First-principles data

At the r2SCAN molecular dynamics level, one impact of a neutral 25 eV Ar atom on a-SiO2 with surface Si–CH3 groups (4.1 nm⁻²) (incident along the surface normal, impact point 0.1 Å from the centre of the widest gap among the topmost atoms, path 1.83 Å from O at 1.7 Å below the top and 1.53 Å from O at 2.5 Å below the top, substrate at 0 K, depths relative to the highest host atom, positive downward) (remark: one trajectory, not a mean; a learned potential made the glass) shows a distance of the incident particle from the nearest target atom 38.8 fs into the simulation of 1.92 Å, a distance of the incident particle from the nearest target atom 44.8 fs into the simulation of 1.76 Å, a distance of the incident particle from the nearest target atom 127.3 fs into the simulation of 2.41 Å, a distance of the incident particle from the nearest target atom 286.3 fs into the simulation of 2.60 Å, a distance of the incident particle from the nearest target atom 467.8 fs into the simulation of 2.83 Å and a distance of the incident particle from the nearest target atom 637.3 fs into the simulation of 2.99 Å.